Computed values

Calculations on a Zn atom (neighbours O at 1.94 and 1.96 Å; H at 1.75 Å; nearest metal Ga at 2.56 Å; 1.34 Å from the defect) at an O vacancy holding one H (charge -1; as H on metal; the missing O was bonded to 1 Ga and 2 Zn; nearest metals Zn at 1.3 Å, Zn at 1.6 Å, Ga at 1.7 Å, In at 3.1 Å and Zn at 3.5 Å) in reduced-density amorphous InGaZnO$_{4}$ (ρ = 5.24 g cm⁻³) with LAK ΔSCF on r²SCAN geometries (remark: not checked against measurements; a learned potential made the glass; metals trap two of the electrons, and in HSE06 such forms are almost never as stable as charge +1; without the cell's charged background, about 0.2 eV higher per unit of positive charge) yield a Zn 2p core-level binding energy shift relative to the Zn average in the defect-free film of 0.05 eV.